At the DFT (r2SCAN) level, Fe on Al's site in rhombohedral LaAlO3 (R-3c) (in its lowest form at each charge) (remark: rough, as the host's stress is far from linear; not checked against measurements) shows a pressure coefficient of the transition level's height above the valence band (0/-1) of 23 meV/GPa and a pressure coefficient of the transition level's depth below the conduction band (0/-1) of -29 meV/GPa.

At the DD-r2SCAN level, a nearest-neighbor Mg_{Si}–C_{Si} pair in alpha-quartz silica (ground-state structure at each charge state q) (remark: depends on the cell's size; not checked against measurements) shows a pressure coefficient of the transition level's height above the valence band (0/-1) of 110 meV/GPa and a pressure coefficient of the transition level's depth below the conduction band (0/-1) of 19 meV/GPa.